Calculated properties

| compound | system | functional | remark | result |
|---|---|---|---|---|
| bare W(110) | reaction Mo(C6H6)2 → Mo(C6H6)* + C6H6*, 1.13 nm² cell | RPBE//r²SCAN+rVV10 | not checked against measurements; a structure isn't fully relaxed | reaction energy (from the separated reactants to the adsorbed products) -2.50 eV |
| decomposition of surface-bound CH3CH2C to surface-bound CH3CHC and hydrogen adatom on Ru(10-11) | - | RPBE//rev-vdW-DF2 | not checked against measurements | reaction energy (each species adsorbed separately) 0.15 eV |
| reaction C2H5* + O* → C2H4* + OH* on the Ir(111) surface | - | rev-vdW-DF2 | not checked against measurements | reaction energy (each species adsorbed separately) -0.06 eV |
| CH2CCH2* → CH2CCH* + H* on the Al-terminated θ-CuAl2(001) surface | - | RPBE//rev-vdW-DF2 | not checked against measurements | reaction energy (each species adsorbed separately) 0.30 eV |
| bare Mo(110) surface | reaction PhSH → S* + C6H5* + H* (in which further bonds part too; PhSH = benzenethiol), lateral cell area: 1.12 nm² | r²SCAN+rVV10 | not checked against measurements; other bonds change too | reaction energy (from the separated reactants to the adsorbed products) -6.56 eV |
| the reaction Al(CH3)Cl2* → Al(CH3)Cl* + Cl* on Al/Sc-terminated Al3Sc(111) | - | rev-vdW-DF2 | this method puts whole depositions too far uphill | reaction energy (each species adsorbed separately) -0.22 eV |
| reaction Ni(tmeda)Cl2* → NiCl2* + tmeda* on Al/Ni-terminated NiAl(110) | tmeda: tetramethylethylenediamine | rev-vdW-DF2 | this method puts whole depositions too far uphill | reaction energy (each species adsorbed separately) -0.85 eV |
| bare Cu(111) surface | reaction [Cl]* + Hf(NMe2)4 → NMe2* + [Cl]Hf(NMe2)3 (Hf(NMe2)4 = tetrakis(dimethylamido)hafnium) at a full inhibitor layer of trichloro(propyl)silane (bound by Si(nPr)Cl3 → SiC3H7Cl2* + Cl*; 2.0 per nm²), lateral cell area: 1.48 nm² | r²SCAN+rVV10 | not checked against measurements; the separated products may be too high | reaction energy (from the separated reactants to the separated products) -0.08 eV |